- AlEt3 adsorbed on 4H-SiC(0001), with one OH on each top Si atom, intact molecule, surface coverage 1.02 nm^-2: r2SCAN+rVV10 (remark: an idealized termination) shortest adsorbate–surface Al–O distance 2.06 angstrom, largest Al-C bond length change, adsorbed minus free molecule 0.035 angstrom
- O vacancy occupied by a single H atom in amorphous In-Ga-Zn-O (In:Ga:Zn = 5:1:3), averaged over sites: HSE06 (remark: a learned potential made the glass; not checked against measurements; in r2SCAN it would probably ionise first at some sites) easiest single-hop barrier for hydrogen migration among the metal cations, charge state +1 1.79 eV, lowest single-hop barrier from metal-bound H to hydroxyl, charge state +1 1.31 eV
- dissociation of adsorbed WO₂Cl into WO₂* and Cl* on Si-terminated t-WSi₂(112) (tetragonal): harmonic transition-state theory on optB88-vdW//rev-vdW-DF2 (remark: the same calculation in rev-vdW-DF2 missed its lab check on barriers; the saddle has no imaginary mode on a rigid slab; the surface itself rearranges) base-10 logarithm of the forward reaction rate constant in s⁻¹ at 200 °C 9.3, base-10 logarithm of the forward reaction rate constant in s⁻¹ at 300 °C 9.8, base-10 logarithm of the forward reaction rate constant in s⁻¹ at 400 °C 10.1
- a single Mo adatom at a B step (with a triangular microfacet) of Cu(111): RPBE (remark: the same calculation in r2SCAN+rVV10 missed its lab check on metal adatoms; the adatom is metastable, as it's lower once it enters or rearranges the surface) adsorption energy at the step foot, relative to the free atom (negative = bound) -2.737 eV
- Al3V [I4/mmm], Al-V divacancy, D022 structure: RPBE + transition-state theory with r2SCAN vibrations (remark: the same calculation in r2SCAN missed its lab check on diffusion in compounds; a lower path may exist; uses lower magnetic states in which it wasn't relaxed) log10 of the defect diffusion coefficient along the c axis in cm²/s at 300 °C -23.0
- benzotriazole adsorbed on amorphous HfO2 with 6.7 OH per nm², intact molecule, surface coverage 0.84 nm^-2: r2SCAN+rVV10 (remark: one small patch, and a learned potential made the glass) distortion energy of the surface on adsorption 0.56 eV, deformation energy of the adsorbate 0.14 eV, interaction energy of the deformed adsorbate and surface -2.29 eV, nonlocal dispersion component of E_ads -0.63 eV
- reaction HF* + O* → OH* + F* on Ir(111): harmonic transition-state theory on rev-vdW-DF2 (remark: this method missed its lab check on barriers) log10 of the forward rate coefficient in s⁻¹ per surface site at 200 °C, for unit coverages of the reactants 9.1, log10 of the forward rate coefficient in s⁻¹ per surface site at 300 °C, for unit coverages of the reactants 9.5, log10 of the forward rate coefficient in s⁻¹ per surface site at 400 °C, for unit coverages of the reactants 9.8
- bulk GaAs (F-43m) in which 1.56% of the gallium sites are occupied by magnesium (impurity density 3.4×10²⁰ cm⁻³), periodically doped with neutral impurities, r2SCAN cell parameters from before doping: r2SCAN mean lattice strain Δa/a on cell relaxation 0.074 %, doping-induced linear strain coefficient β (ε = βN) 2.17 Å^3